Calculated properties

1. HfNbO4 (space group P21/c), (001)-oriented surface, film thickness 8.0 Å: LDA (remark: doubtful: it includes the strain energy of another functional's geometry) surface energy γ 1.66 J m-2
2. Cu3N (space group Pm-3m), neutral point defect v_Cu, 32-atom cell, N-rich growth conditions: MACE-MPA-0+D3(BJ) (machine-learned potential) formation enthalpy 0.82 eV
3. rutile GeO2 (space group P42/mnm), (001) surface, 7.2 Å film: PBEsol mean nearest-neighbour distance 1.831 angstrom, distance between the top and bottom atomic planes of the slab 6.111 angstrom, shortest interatomic distance 1.791 angstrom
4. Co4GeSi3 (space group R3), neutral point defect Si_Co (next to 6 Co, 1 Ge and 6 Si), 32-atom supercell, elemental reference states: MACE-MPA-0 (machine-learned potential) formation enthalpy 2.90 eV
5. ZrTiSe4 (space group P2/m), ultrathin sheet, number of layers: 2: LDA cleavage energy Ecl 0.28 J m-2
6. NiRu3Si8 (space group Pm-3m): PBE V/N 14.8 Å³ per atom
7. Al3PAsSb (space group P3m1), Se substituting for P, 1 in 4: r2SCAN (remark: doubtful) total spin moment ms of the cell 0.333 μB, highest spin moment of any atom 0.012 μB
8. Sn2SiGe3N8 (space group Pm): PBEsol average ε∞ 5.506
9. CaPbTi2O5S (space group Amm2): SevenNet-0 (machine-learned potential) (remark: doubtful: the cell is unstable against strain in DFT) GH 26.31 GPa, VRH-averaged elastic modulus E 71.31 GPa, Hill-averaged Poisson ratio 0.355, speed of sound (longitudinal, polycrystalline) 4.848 km s⁻¹, transverse sound velocity vt of the polycrystalline aggregate 2.297 km s⁻¹, ΘD (elastic) 310.9 K
10. fcc Cu, point defect Pt_Cu, substitution level 1/27: PET-OMAD-S (machine-learned potential) substitution energy E_sub -0.57 eV
11. Zr2S3Se (space group P3m1), point defect As_S (site 2 of 3), substitution level 1/12: GFN1-xTB (tight binding) (remark: doubtful: it relaxed to a cell whose proportions differ from the given one's by over 8%) density of electronic states g(E) within roughly 0.4 eV on either side of the Fermi level 0.554 states/eV per atom
12. PbSiC2 (space group P63mc), (11-20)-oriented surface, film thickness 3.4 Å: PBE surface energy γ 0.87 J m-2